DFT results

amorphous Ga-Zn oxide (Ga:Zn = 2:1), Ga atom (bonded to 4 O; to 5 O without the defect; 1.45 Å from the defect) at an O vacancy (charge 0; the missing O was bonded to 3 Ga; nearest metals Ga at 1.4 Å, Ga at 2.2 Å, Ga at 2.8 Å, Zn at 3.3 Å and Ga at 3.3 Å)
functional: HSE06 on r²SCAN geometries
remark: such values missed their lab check; a learned potential made the glass
⁷¹Ga quadrupolar coupling constant C_Q: 12.2 MHz

amorphous ternary oxide containing gallium and zinc in a mole ratio of 5 to 1, Ga atom (bonded to 4 O; 3.43 Å from the defect) at an O vacancy (charge +2; the missing O was bonded to 2 Ga and 2 Zn; nearest metals Ga at 2.2 Å, Ga at 2.4 Å, Zn at 2.5 Å, Zn at 2.8 Å and Ga at 3.4 Å)
functional: r2SCAN
remark: such values missed their lab check; a learned potential made the glass
⁷¹Ga quadrupolar coupling constant C_Q: -18.4 MHz
asymmetry parameter of the nuclear quadrupole interaction: 0.84

amorphous ternary oxide containing indium and gallium in a mole ratio of 1 to 5, Ga atom (bonded to 4 O at 1.80 to 1.87 Å), defect-free quenched configuration #5
functional: LAK on r²SCAN geometries
remark: such values missed their lab check; a learned potential made the glass
⁷¹Ga quadrupolar coupling constant C_Q: -12.6 MHz

amorphous oxide with a metal composition of In:Ga:Zn = 2:3:1, Ga atom (bonded to 5 O; 3.38 Å from the defect) at an O vacancy holding two H (charge 0; as two H on metals; the missing O was bonded to 1 In, 2 Ga and 1 Zn; nearest metals Ga at 2.0 Å, Ga at 2.2 Å, In at 2.3 Å, Zn at 2.8 Å and Ga at 3.4 Å)
functional: r2SCAN
remark: such values missed their lab check; a learned potential made the glass
⁷¹Ga quadrupolar coupling constant C_Q: 10.8 MHz
asymmetry parameter of the nuclear quadrupole interaction: 0.62

amorphous ternary oxide containing gallium and zinc in a mole ratio of 1 to 1, Ga atom (bonded to 4 O; 3.77 Å from the defect) at an O vacancy holding one H (charge +1; as H on metal; the missing O was bonded to 2 Ga and 1 Zn; nearest metals Ga at 1.8 Å, Ga at 1.9 Å, Zn at 2.6 Å, Zn at 2.9 Å and Ga at 3.3 Å)
functional: HSE06 on r²SCAN geometries
remark: such values missed their lab check; a learned potential made the glass; the sign means little, as η is near 1
⁷¹Ga quadrupolar coupling constant C_Q: -16.5 MHz

amorphous ternary oxide containing indium and gallium in a mole ratio of 2 to 1, Ga atom (bonded to 6 O; 2.79 Å from the defect) at interstitial H (charge +1; as a hydroxyl; nearest metals In at 2.5 Å, In at 2.6 Å, In at 2.8 Å, Ga at 2.8 Å and In at 3.1 Å)
functional: LAK on r²SCAN geometries
remark: such values missed their lab check; a learned potential made the glass
⁷¹Ga quadrupolar coupling constant C_Q: 8.5 MHz

amorphous In-Ga-Zn oxide (In:Ga:Zn = 3:2:1), Ga atom (bonded to 4 O; 3.68 Å from the defect) at an O vacancy holding one H (charge +1; as H on metal; the missing O was bonded to 1 In, 1 Ga and 2 Zn; nearest metals In at 2.0 Å, Zn at 2.1 Å, Zn at 2.3 Å, Ga at 2.5 Å and In at 3.6 Å)
functional: HSE06 on r²SCAN geometries
remark: such values missed their lab check; a learned potential made the glass; includes a lasting rearrangement of the glass
⁷¹Ga quadrupolar coupling constant C_Q: 4.5 MHz

amorphous ternary oxide containing indium and gallium in a mole ratio of 1 to 1, Ga atom (bonded to 4 O at 1.81 to 1.88 Å), defect-free quenched configuration #6
functional: LAK on r²SCAN geometries
remark: such values missed their lab check; a learned potential made the glass
⁷¹Ga quadrupolar coupling constant C_Q: -14.2 MHz

non-crystalline InGaZnO₄ formed by cooling at 3 kelvin per picosecond, Ga atom (bonded to 4 O; 3.71 Å from the defect) at an O vacancy with one H 2.1 Å away (charge -1; as H on metal; the missing O was bonded to 2 In, 1 Ga and 1 Zn; the metals nearest to the vacant site are In at 1.3 Å, In at 2.1 Å, Ga at 2.3 Å, Zn at 2.7 Å and Ga at 3.4 Å)
functional: HSE06 on r²SCAN geometries
remark: such values missed their lab check; a learned potential made the glass; metals trap two of the electrons, and in HSE06 such forms are almost never as stable as charge +1
⁷¹Ga quadrupolar coupling constant C_Q: 24.1 MHz

amorphous oxide with a metal composition of In:Ga:Zn = 1:4:1, Ga atom (bonded to 4 O; 3.90 Å from the defect) at interstitial H (charge +1; as a hydroxyl; nearest metals Ga at 2.5 Å, Ga at 2.6 Å, Ga at 2.6 Å, Ga at 3.1 Å and Ga at 3.2 Å)
functional: r2SCAN
remark: such values missed their lab check; a learned potential made the glass
⁷¹Ga quadrupolar coupling constant C_Q: 16.6 MHz
asymmetry parameter of the nuclear quadrupole interaction: 0.17

amorphous In-Ga-Zn oxide (In:Ga:Zn = 1:3:6), Ga atom (bonded to 4 O at 1.82 to 1.95 Å), defect-free, quenched sample 8
functional: LAK on r²SCAN geometries
remark: such values missed their lab check; a learned potential made the glass
⁷¹Ga quadrupolar coupling constant C_Q: 19.9 MHz

amorphous Ga₂O₃ (a-Ga₂O₃), Ga atom (bonded to 4 O; 3.62 Å from the defect) at an O vacancy holding one H (charge +1; as H on metal; the missing O was bonded to 3 Ga; nearest metals Ga at 1.9 Å, Ga at 2.0 Å, Ga at 2.4 Å, Ga at 2.8 Å and Ga at 3.6 Å)
functional: LAK on r²SCAN geometries
remark: such values missed their lab check; a learned potential made the glass
⁷¹Ga quadrupolar coupling constant C_Q: 31.3 MHz

amorphous In-Ga-Zn oxide (In:Ga:Zn = 2:1:3), Ga atom (bonded to 5 O at 1.83 to 2.13 Å), defect-free, quenched sample 6
functional: LAK on r²SCAN geometries
remark: such values missed their lab check; a learned potential made the glass
⁷¹Ga quadrupolar coupling constant C_Q: -22.6 MHz

amorphous ternary oxide containing indium and gallium in a mole ratio of 1 to 2, Ga atom (bonded to 5 O at 1.82 to 2.25 Å), defect-free quenched configuration #8
functional: r²SCAN with semicore states
remark: such values missed their lab check; a learned potential made the glass
⁷¹Ga quadrupolar coupling constant C_Q: 23.9 MHz

amorphous ternary oxide containing gallium and zinc in a mole ratio of 1 to 2, Ga atom (bonded to 4 O at 1.82 to 1.89 Å) (the lower in coupling of 2 such), defect-free quenched configuration #7
functional: LAK on r²SCAN geometries
remark: such values missed their lab check; a learned potential made the glass
⁷¹Ga quadrupolar coupling constant C_Q: 13.9 MHz

amorphous In-Ga-Zn oxide (In:Ga:Zn = 3:1:2), Ga atom (bonded to 4 O; 3.43 Å from the defect) at interstitial H (charge +1; as a hydroxyl; nearest metals Zn at 2.3 Å, Zn at 2.5 Å, Zn at 2.8 Å, Ga at 3.1 Å and Zn at 3.1 Å)
functional: r2SCAN
remark: such values missed their lab check; a learned potential made the glass
⁷¹Ga quadrupolar coupling constant C_Q: 13.2 MHz
asymmetry parameter of the nuclear quadrupole interaction: 0.51